{"compound": "CuCo2CrO4", "space_group": "C2/m", "system": "under biaxial strain of -1% in the (001) plane", "method": "LDA", "net magnetic moment μ [μB per atom]": 0.51}
{"compound": "ScBi2FeO6", "space_group": "R3", "method": "WC", "net magnetic moment μ [μB per atom]": 0.50}